Within LDA, Mo2TaSi3 (space group Amm2) is found to have an average DOS within approximately ±0.2 eV of the Fermi level of 0.522 states/eV per atom.
Within LAK, VPt4 (space group I4/m) is found to have an average DOS within approximately ±0.2 eV of the Fermi level of 1.132 states/eV per atom.